Calculated properties

When AgS2V (space group P-6m2) is calculated with r2SCAN, the me* (∥ ab) is 0.52 m_e and the electron effective mass along c is 0.28 m_e. When CmSbBr6 (space group C2) is calculated with r2SCAN+rVV10, the me* (8° from a*) is 35 m_e and the electron m* (∥ b) is 42 m_e. We ran r2SCAN+rVV10 on C9H24CoNP2S (space group P-1) and found that its electron effective mass at 7° from the b axis is 1.3 m_e, its me* (18° from a*) is 1.6 m_e and its effective mass of electrons along the ab-plane normal is 46 m_e. When Y2Mo3O12 (yttrium molybdate) (space group P-421m) is calculated with r2SCAN, the me* (∥ ab) is 2.3 m_e and the electron effective mass along c is 1.6 m_e. We ran r2SCAN on As6BaO24Zr4 (space group R-3) and found that its me* (∥ ab) is 2.3 m_e and its electron effective mass along c is 15 m_e. We ran r2SCAN+rVV10 on C24H38N8O8 (space group P-1) and found that its electron effective mass in a direction tilted 2 degrees from the a axis is 5.3 m_e. We ran r2SCAN+rVV10 on AsCl6PbRb (space group P312) and found that its me* (∥ ab) is 0.84 m_e and its electron effective mass along c is 1.5 m_e. We ran r2SCAN on NdO2PrS (space group P3m1) and found that its me* (∥ ab) is 0.61 m_e and its electron effective mass along c is 0.84 m_e. We ran r2SCAN+rVV10 on CsRbTe2Tl2 (space group P-3m1) and found that its me* (∥ ab) is 0.32 m_e and its electron effective mass along c is 0.88 m_e. We ran r2SCAN+U+rVV10 on Cs2SrFeBr6 (space group C2/m) and found that its me* (2° from a*) is 25 m_e. When Ca2NbO6Sc (space group C2/m) is calculated with r2SCAN, the electron m* (∥ b) is 0.53 m_e, the electron effective mass along c is 0.78 m_e and the effective electron mass along a* is 5.8 m_e. We ran r2SCAN on Y(HSO4)3·H2O (space group P-1) and found that its electron effective mass me* at 17° to [1−10] is 4.9 m_e, its electron effective mass me* at 7° from c is 8.1 m_e and its electron effective mass me* at 21° to [110] is 9.3 m_e.